DFT results

1. V_O defect in the interface region of a-SiO₂ on a-InGaZnO₄, interface model 2, 1.2 Å into the a-InGaZnO₄ from interface 1: TASK (remark: one site in one model; a metastable level in HSE06; the same calculation in HSE06 missed its lab check) +1/0 trap level above the valence band edge of amorphous InGaZnO₄ 1.24 eV
2. interstitial H atom in the vicinity of the a-Al₂O₃/a-InGaZnO₄ interface, site in a-InGaZnO₄ at 6.5 Å from interface no. 2, bound to 1 O in the +1 state and to 2 Zn in the -1 state: TASK (remark: one site in one model; one charge is only metastable; the glass itself may hold the carrier; the same calculation in HSE06 missed its lab check) +1/-1 trap level above the valence band edge of amorphous InGaZnO₄ 2.73 eV
3. silicon on the hafnium site near the interface of a-HfO₂ on a-InGaZnO₄, at a depth of 2.5 Å in amorphous HfO₂ from interface 2, 6-fold coordinated by O: HISS (remark: one site in one model; a metastable level in HSE06; includes a wider rearrangement of the stack; the same calculation in HSE06 missed its lab check) +1/0 trap level above the valence band edge of amorphous InGaZnO₄ 1.28 eV